DFT results

compound, space group, case, functional, remark, result
cubic CdCu7, "Fm-3m, no. 225", lattice fixed to that of Cu7In, HSE06 hybrid DFT, -, density of states within about 0.2 eV of the Fermi level 0.250 states/eV per atom
YZn2Ga2, I4/mmm, -, WC, -, density of states within about 0.2 eV of the Fermi level 0.236 states/eV per atom
Na2Ga2S3Se, R3m, -, rev-vdW-DF2, -, density of states within about 0.2 eV of the Fermi level 0.716 states/eV per atom
NaFeP, P4/nmm, -, rSCAN, -, density of states within about 0.2 eV of the Fermi level 0.365 states/eV per atom
Rh3Te4, C2/m, -, GGA-PBEsol, -, density of states within about 0.2 eV of the Fermi level 0.567 states/eV per atom
NbS2, R-3m, "+4.5% uniaxial strain along [1-100], other dimensions held", HSE06+D3(BJ), -, "density of states within about 0.2 eV of the Fermi level 0.474 states/eV per atom; mean Fermi velocity 5.686 10⁵ m/s; energy relative to the unstrained cell 18.75 meV/atom; uniaxial stress, positive in tension 6.870 GPa"
BaLaPd2P2, P-3m1, "-3.6% biaxial strain in the (0001) plane, other dimensions held", vdW-DF-cx, -, density of states within about 0.2 eV of the Fermi level 0.271 states/eV per atom
rhombohedral Pd6Se, "R-3m, no. 166", -, GGA-PBEsol, "doubtful: the average over energy may be far from the value at the Fermi level itself, and can even change the other way", density of states within about 0.2 eV of the Fermi level 0.782 states/eV per atom
cubic Ag7Nb, "Fm-3m, no. 225", -, SCAN, "doubtful: a missing or small moment may come from starting with too little spin, or none", density of states within about 0.2 eV of the Fermi level 1.110 states/eV per atom
tetragonal Cr2Nb3, "I4/mmm, no. 139", -, optB88-vdW, -, density of states within about 0.2 eV of the Fermi level 0.971 states/eV per atom
tetragonal Sn2ZnY, "P4/nmm, no. 129", +2.4% strain applied along the [100] axis, GGA-PBEsol, -, "density of states within about 0.2 eV of the Fermi level 0.412 states/eV per atom; energy relative to the unstrained cell 3.588 meV/atom; uniaxial stress, positive in tension 2.144 GPa"
orthorhombic MoTa7, "Pmmm, no. 47", -, TPSS, -, density of states within about 0.2 eV of the Fermi level 1.086 states/eV per atom
6R-tantalum diselenide, -, external pressure of 3 GPa, DFT-LDA, -, density of states within about 0.2 eV of the Fermi level 0.530 states/eV per atom
hexagonal CoSc6Se2, "P-62m, no. 189", -, DFT-LDA, -, density of states within about 0.2 eV of the Fermi level 1.266 states/eV per atom
tetragonal PdIr3Ce2Si4, "P-4m2, no. 115", external pressure of 10 GPa, r2SCAN meta-GGA, "doubtful: the average over energy may be far from the value at the Fermi level itself, and can even change the other way", density of states within about 0.2 eV of the Fermi level 0.781 states/eV per atom
tetragonal Nb2Se, "P4/nmm, no. 129", +2% isotropic strain within the (001) plane, HSE06+D3(BJ), -, "density of states within about 0.2 eV of the Fermi level 0.408 states/eV per atom; energy relative to the unstrained cell 16.63 meV/atom; mean in-plane stress, positive in tension 7.796 GPa"